{"formula": "three-step CpRu(CO)2Et/O₃/H₂ thermal ALD process for Ru on Ru(0001)", "case": "doses: 10 Pa for 2 s then 100 Pa for 10 s then 100 Pa for 10 s, with 5 s purges", "xc": "a mean-field microkinetic model on rev-vdW-DF2 (worse than guessing on published processes)", "remark": "this model missed its lab check; the model has no sink for the precursor's carbon, so any that stays limits growth; no growth of Ru, with solid C favoured; that may be false, as this functional puts deposition too far uphill", "net areal density of Ru atoms added per cycle at 200 °C [atoms/nm²]": 0.00}